Simulation summary

compound & symmetry & theory & remark & energy of mixing ΔE$_{mix}$ (reference states: Cs$_2$KLa$_3$Te$_6$ and Cs$_2$KLa$_3$Se$_6$, both in space group C2/m) [meV per atom] \\
\hline
monoclinic Cs$_2$KLa$_3$TeSe$_5$ & Cm & HSE06 hybrid DFT & doubtful: it includes the strain energy of another functional's geometry & 5.526 \\